Calculated properties

| crystal | space group | case | method | remark | result | experimental value |
|---|---|---|---|---|---|---|
| HfN$_{3}$Ti$_{2}$ | No. 139 | (110) face, t$_{film}$ = 8.7 Å | r2SCAN+rVV10 | - | E$_{vac}$ − E$_{F}$ 2.42 eV | - |
| ordered GaSe$_{0.5}$S$_{0.5}$ | No. 187 | Br$_{\mathrm{S}}$ center, dopant: Br, 12.5% | rev-vdW-DF2 | - | unit-cell parameter a 3.725 Å; unit-cell edge length c 15.81 Å; ⟨d$_{NN}$⟩ (dopant site, 3-fold coordination) 2.730 Å; change in average atomic volume 1.556 % | - |
| CGe$_{2}$Si | No. 115 | neutral V$_{\mathrm{Ge}}$ center, simulation box of 32 atoms | DFT-PBE | - | DOS within ~0.4 eV of E$_{F}$ 0.193 states/eV per atom | - |
| rock-salt CNb | - | (001) face, t$_{film}$ = 4.4 Å | optB88-vdW | doubtful: it includes the strain energy of another functional's geometry | γ$_{surf}$ 1.81 J m⁻² | CNb (Fm-3m): mean surface energy = 2.35 J/m² |
| ordered ZnS$_{0.5}$Se$_{0.5}$ | No. 156 | (11$\bar{2}$0) face, t$_{film}$ = 3.8 Å | DFT (LDA) | - | EA 3.40 eV | - |
| Ag$_{2}$AlSc | No. 225 | - | DFT-PBEsol | - | computed bandgap 0.00 eV | - |
| AlIn4GaTe3Se3 | - | atomically thin sheet | DFT-r2SCAN | - | E$_{form}$ -0.56 eV atom⁻¹ | - |
| LiNaNbPS$_{6}$ | No. 146 | - | DFT-PBEsol | doubtful: it includes the strain energy of another functional's geometry | E$_{form}$ -0.62 eV atom⁻¹ | - |
| ordered In$_{0.6}$Ga$_{0.4}$P$_{0.6}$Sb$_{0.1}$As$_{0.3}$ | No. 6 | - | DFT-PBE | - | theoretical density 4.782 g cm⁻³; ⟨d$_{NN}$⟩ 2.524 Å; unit-cell parameter a 7.260 Å; unit-cell parameter b 4.189 Å; unit-cell edge length c 17.30 Å; lattice parameter β (conventional cell) 98.02 degrees | - |
| W2Mo2Te3Se5 | - | sheet | DFT-PBEsol | - | ⟨d$_{NN}$⟩ 2.578 Å; z$_{max}$ − z$_{min}$ of the atomic positions 3.742 Å; unit-cell parameter a 6.557 Å; unit-cell parameter b 12.26 Å; average distance from Te to its 3 nearest neighbors 2.792 Å; average distance from Se to its 3 nearest neighbors 2.532 Å | - |
| ordered ZnGa$_{1.5}$Al$_{0.5}$O$_{4}$ | No. 166 | neutral Ga$_{\mathrm{Zn}}$ center, 28-atom host supercell, chemical potentials taken from the elemental phases | DFT-PBEsol | - | formation energy 1.10 eV | - |
| Al$_{2}$Co$_{3}$Cu$_{3}$ | No. 166 | - | DFT-PBEsol | - | unit-cell parameter a 4.036 Å; unit-cell edge length c 19.43 Å; theoretical density 7.660 g cm⁻³; ⟨d$_{NN}$⟩ 2.406 Å; separation of the closest pair of atoms 2.379 Å | - |